DFT results

PBE gives the (110) surface of zinc-blende GaAs (F-43m) (4.0 Å film) a calculated band gap of 1.6 eV. Experiment gives bulk GaAs (F-43m) a band gap of 1.5 eV (300 K). PBEsol gives Se_S in a sheet of GaS (gallium(II) sulfide) (1 in 18) a calculated widest gap near the Fermi level of 2.446 eV and a calculated gap between filled and empty levels of 2.446 eV. HSE06+D3(BJ) predicts that MgCd2Zn3O6 (Cm) has a calculated widest gap near the Fermi level of 2.047 eV and a calculated gap between filled and empty levels of 2.047 eV. PBEsol predicts that the (111) surface of L12 Au3Ag (Pm-3m) (9.4 Å film) (remark: doubtful) has a density of states within about 0.2 eV of the Fermi level of 0.257 states/eV per atom. PBE gives cubic boron arsenide (110) (11.9 Å film) a mean distance to the nearest neighbour of 2.057 Å, a distance between the film's outermost nuclei of 10.57 Å and a shortest distance between two atoms of 2.013 Å. PBE gives the (110) surface plane of SnO2 (tin dioxide) (I-42d) (10.3 Å film) a calculated band gap of 1.7 eV. As measured, bulk SnO2 (rutile, P42/mnm) has a band gap of 3.7 eV. PBEsol predicts that Sr4Mg2P3Cl3 (C2/m) has a mean distance from Sr to its 9 nearest neighbours of 3.293 Å. PBE predicts that Ni_Li in Li2CoTiO4 (C2/m) (8.33% Ni) has a net spin moment of the cell of 19 μB and a largest spin moment on one atom of 2.433 μB. LDA gives a 2D form of ZrSeTe (P3m1) (2 layers) (remark: doubtful) a work function of 5.2 eV. r2SCAN predicts that a (11-20)-oriented slab of PtNiAl3 (about 8 Å thick, with Ge for the outermost Al) has a work function of 4.8 eV. PBEsol predicts that C_i× in zincblende titanium carbide (54-atom cell, Ti-rich) has a formation energy of 0.7 eV. LDA gives Al_Sb× in InAlSbBi (R3m) (28-atom cell, from the pure elements) (remark: doubtful: it includes the strain energy of another functional's geometry) a formation energy of 2.0 eV. PET-OMat-S (machine-learned potential) predicts that ordered Ga0.75Al0.25P0.75Sb0.25 (Pmm2) has a formation energy of -0.4 eV per atom. PBE gives Ge_As in LiBeAs (P4/nmm) (1 in 8) (remark: doubtful) a substitution energy of 1.2 eV. PBEsol gives the (010) surface of Ta3CN2 (Cm) (5.9 Å film) a surface energy of 3.3 J/m². LDA predicts that ordered GeS0.25Te0.5Se0.25 (Pm) (remark: doubtful: the gap is so narrow that the bands may be inverted) has an electron effective mass of 0.17 electron masses. PET-OMat-S (machine-learned potential) predicts that Va_W× (next to 5 Ge and 5 Si) in W2MoGe2Si4 (Cm) (27-atom cell, from the pure elements) has a formation energy of 2.5 eV. PBEsol predicts that AuCu3-type ScIn3 (111) (5.1 Å film) has a work function of 3.8 eV. PET-MAD-S 1.6 (machine-learned potential) gives CoAlO3 (11-20) (R-3) (7.2 Å film) a surface energy of 2.3 J/m². PBEsol predicts that Hg_Mg in Mg2Al5 (I4/mmm) (1 in 10) has a lattice constant a of 2.903 Å, a lattice constant c of 29.37 Å, a mean distance from the doped site to its 12 nearest neighbours of 2.971 Å and a change in volume per atom of 0.045 %. PBEsol predicts that Mn_Co in cobalt aluminate spinel (1 in 4) (remark: doubtful) has a substitution energy of -1.3 eV. PBEsol predicts that the (110) surface of PtPdGeSi (Pmc21) (9.3 Å film) has a work function of 4.8 eV. PBE+D3(BJ) gives ordered Sb2S1.5Te1.5 (P21/m) an electron effective mass of 0.21 electron masses. PBE predicts that Sr2HfRuO6 (I4/m) has a volume of 13 Å³ per atom.